We ran r²SCAN on Zn2Al5 [C2/c] and found that its plasma frequency is 9.40 eV, its rms electron group velocity at EF is 12.4 ×10⁵ m/s, its figure of merit ρ0λ is 7.40 ×10⁻¹⁶ Ω m², its lowest plasma frequency ωp is 9.06 eV, its ωp,max is 9.77 eV and its resistivity scaling figure of merit ρλ for the best axis is 7.07 ×10⁻¹⁶ Ω m².

We ran r²SCAN on MgHfRh2 [P4/mmm] and found that its plasma frequency is 2.76 eV, its rms electron group velocity at EF is 4.18 ×10⁵ m/s, its figure of merit ρ0λ is 31.5 ×10⁻¹⁶ Ω m², its lowest plasma frequency ωp is 2.62 eV, its ωp,max is 2.83 eV and its resistivity scaling figure of merit ρλ for the best axis is 28.3 ×10⁻¹⁶ Ω m².

When La2IrZn3 [Cm] is calculated with r²SCAN, the plasma frequency is 3.28 eV, the rms electron group velocity at EF is 3.95 ×10⁵ m/s, the figure of merit ρ0λ is 19.4 ×10⁻¹⁶ Ω m², the lowest plasma frequency ωp is 2.66 eV, the ωp,max is 4.08 eV and the resistivity scaling figure of merit ρλ for the best axis is 13.9 ×10⁻¹⁶ Ω m².

When Y3CuAu3 [Imm2] is calculated with r²SCAN, the plasma frequency is 3.73 eV, the rms electron group velocity at EF is 4.41 ×10⁵ m/s, the figure of merit ρ0λ is 17.6 ×10⁻¹⁶ Ω m², the lowest plasma frequency ωp is 3.25 eV, the ωp,max is 4.03 eV and the resistivity scaling figure of merit ρλ for the best axis is 15.6 ×10⁻¹⁶ Ω m².

We ran r²SCAN on BaLaAu2 [Pmn21] and found that its plasma frequency is 2.82 eV, its rms electron group velocity at EF is 3.29 ×10⁵ m/s, its figure of merit ρ0λ is 22.8 ×10⁻¹⁶ Ω m², its lowest plasma frequency ωp is 2.53 eV, its ωp,max is 3.11 eV and its resistivity scaling figure of merit ρλ for the best axis is 19.7 ×10⁻¹⁶ Ω m².

When Zr3Ag4 [I4/mmm] is calculated with r²SCAN, the plasma frequency is 3.31 eV, the rms electron group velocity at EF is 4.54 ×10⁵ m/s, the figure of merit ρ0λ is 21.3 ×10⁻¹⁶ Ω m², the lowest plasma frequency ωp is 2.28 eV, the ωp,max is 3.72 eV and the resistivity scaling figure of merit ρλ for the best axis is 16.9 ×10⁻¹⁶ Ω m².

When Y3PtGa5 [P-62m] is calculated with r²SCAN, the plasma frequency is 2.57 eV, the rms electron group velocity at EF is 4.63 ×10⁵ m/s, the figure of merit ρ0λ is 35.4 ×10⁻¹⁶ Ω m², the lowest plasma frequency ωp is 2.33 eV, the ωp,max is 3.00 eV and the resistivity scaling figure of merit ρλ for the best axis is 25.0 ×10⁻¹⁶ Ω m².

We ran r²SCAN on VPdAu6 [P4/mmm] and found that its plasma frequency is 1.82 eV, its rms electron group velocity at EF is 1.87 ×10⁵ m/s, its figure of merit ρ0λ is 33.3 ×10⁻¹⁶ Ω m², its lowest plasma frequency ωp is 1.58 eV, its ωp,max is 2.22 eV and its resistivity scaling figure of merit ρλ for the best axis is 23.5 ×10⁻¹⁶ Ω m².

When Y2Ni3AgSn4 [P-4m2] is calculated with r²SCAN, the plasma frequency is 4.77 eV, the rms electron group velocity at EF is 6.58 ×10⁵ m/s, the figure of merit ρ0λ is 14.5 ×10⁻¹⁶ Ω m², the lowest plasma frequency ωp is 4.33 eV, the ωp,max is 4.98 eV and the resistivity scaling figure of merit ρλ for the best axis is 13.0 ×10⁻¹⁶ Ω m².

We ran r²SCAN on Ir3Au2In8 [Cmmm] and found that its plasma frequency is 4.74 eV, its rms electron group velocity at EF is 7.84 ×10⁵ m/s, its figure of merit ρ0λ is 18.2 ×10⁻¹⁶ Ω m², its lowest plasma frequency ωp is 4.51 eV, its ωp,max is 5.03 eV and its resistivity scaling figure of merit ρλ for the best axis is 16.0 ×10⁻¹⁶ Ω m².

We ran r²SCAN on SrAl2Sn2 [P-3m1] and found that its plasma frequency is 1.80 eV, its rms electron group velocity at EF is 5.14 ×10⁵ m/s, its figure of merit ρ0λ is 83.6 ×10⁻¹⁶ Ω m², its lowest plasma frequency ωp is 1.20 eV, its ωp,max is 2.04 eV and its resistivity scaling figure of merit ρλ for the best axis is 68.1 ×10⁻¹⁶ Ω m².

When NaBa2O [Cmme] is calculated with r²SCAN+rVV10, the plasma frequency is 2.38 eV, the rms electron group velocity at EF is 4.47 ×10⁵ m/s, the figure of merit ρ0λ is 39.8 ×10⁻¹⁶ Ω m², the lowest plasma frequency ωp is 2.07 eV, the ωp,max is 2.65 eV and the resistivity scaling figure of merit ρλ for the best axis is 33.0 ×10⁻¹⁶ Ω m².

When Mg4In5Al [P4/m] is calculated with r²SCAN, the plasma frequency is 7.80 eV, the rms electron group velocity at EF is 11.8 ×10⁵ m/s and the figure of merit ρ0λ is 10.1 ×10⁻¹⁶ Ω m².

We ran r²SCAN on Ni7Pt3 [Pmm2] and found that its plasma frequency is 5.75 eV, its rms electron group velocity at EF is 3.79 ×10⁵ m/s, its figure of merit ρ0λ is 7.37 ×10⁻¹⁶ Ω m², its lowest plasma frequency ωp is 5.16 eV, its ωp,max is 6.59 eV and its resistivity scaling figure of merit ρλ for the best axis is 5.38 ×10⁻¹⁶ Ω m².

When Ti3Nb2In2 [C2/m] is calculated with r²SCAN, the plasma frequency is 2.57 eV, the rms electron group velocity at EF is 2.90 ×10⁵ m/s, the figure of merit ρ0λ is 23.1 ×10⁻¹⁶ Ω m², the lowest plasma frequency ωp is 2.03 eV, the ωp,max is 3.15 eV and the resistivity scaling figure of merit ρλ for the best axis is 16.2 ×10⁻¹⁶ Ω m².

We ran r²SCAN on Hf [R-3m] and found that its plasma frequency is 4.30 eV, its rms electron group velocity at EF is 4.26 ×10⁵ m/s, its figure of merit ρ0λ is 12.0 ×10⁻¹⁶ Ω m², its lowest plasma frequency ωp is 3.87 eV, its ωp,max is 4.50 eV and its resistivity scaling figure of merit ρλ for the best axis is 11.3 ×10⁻¹⁶ Ω m².

We ran r²SCAN on Li2CrZr2S6 [C2/m] and found that its plasma frequency is 2.14 eV, its rms electron group velocity at EF is 3.67 ×10⁵ m/s, its figure of merit ρ0λ is 41.4 ×10⁻¹⁶ Ω m², its lowest plasma frequency ωp is 0.28 eV, its ωp,max is 2.65 eV and its resistivity scaling figure of merit ρλ for the best axis is 27.4 ×10⁻¹⁶ Ω m².

We ran r²SCAN on MgIn15Sn4 [P4/mmm] and found that its plasma frequency is 7.44 eV, its rms electron group velocity at EF is 11.2 ×10⁵ m/s, its figure of merit ρ0λ is 10.6 ×10⁻¹⁶ Ω m², its lowest plasma frequency ωp is 6.20 eV, its ωp,max is 7.99 eV and its resistivity scaling figure of merit ρλ for the best axis is 9.38 ×10⁻¹⁶ Ω m².

We ran r²SCAN on BaGa3Ge [I4mm] and found that its plasma frequency is 4.67 eV, its rms electron group velocity at EF is 9.89 ×10⁵ m/s, its figure of merit ρ0λ is 23.8 ×10⁻¹⁶ Ω m², its lowest plasma frequency ωp is 1.85 eV, its ωp,max is 5.56 eV and its resistivity scaling figure of merit ρλ for the best axis is 17.2 ×10⁻¹⁶ Ω m².

We ran r²SCAN on RhRuS4 [P21/c] and found that its plasma frequency is 1.64 eV, its rms electron group velocity at EF is 2.36 ×10⁵ m/s, its figure of merit ρ0λ is 47.3 ×10⁻¹⁶ Ω m², its lowest plasma frequency ωp is 0.99 eV, its ωp,max is 2.32 eV and its resistivity scaling figure of merit ρλ for the best axis is 26.1 ×10⁻¹⁶ Ω m².

We ran r²SCAN on NiPt2Ag [R3m] and found that its plasma frequency is 6.89 eV, its rms electron group velocity at EF is 6.13 ×10⁵ m/s, its figure of merit ρ0λ is 7.71 ×10⁻¹⁶ Ω m², its lowest plasma frequency ωp is 5.23 eV, its ωp,max is 7.59 eV and its resistivity scaling figure of merit ρλ for the best axis is 6.49 ×10⁻¹⁶ Ω m².

We ran r²SCAN on CaMg8Ga4 [I4/mmm] and found that its plasma frequency is 5.74 eV, its rms electron group velocity at EF is 8.52 ×10⁵ m/s, its figure of merit ρ0λ is 14.0 ×10⁻¹⁶ Ω m², its lowest plasma frequency ωp is 4.70 eV, its ωp,max is 7.40 eV and its resistivity scaling figure of merit ρλ for the best axis is 9.82 ×10⁻¹⁶ Ω m².

We ran r²SCAN on ZrCrAl4 [Pmma] and found that its plasma frequency is 2.25 eV, its rms electron group velocity at EF is 2.88 ×10⁵ m/s, its figure of merit ρ0λ is 31.6 ×10⁻¹⁶ Ω m², its lowest plasma frequency ωp is 1.58 eV, its ωp,max is 2.58 eV and its resistivity scaling figure of merit ρλ for the best axis is 25.1 ×10⁻¹⁶ Ω m².

When TiIr [Cmcm] is calculated with r²SCAN, the plasma frequency is 3.70 eV, the rms electron group velocity at EF is 3.25 ×10⁵ m/s, the figure of merit ρ0λ is 14.5 ×10⁻¹⁶ Ω m², the lowest plasma frequency ωp is 3.35 eV, the ωp,max is 4.05 eV and the resistivity scaling figure of merit ρλ for the best axis is 10.8 ×10⁻¹⁶ Ω m².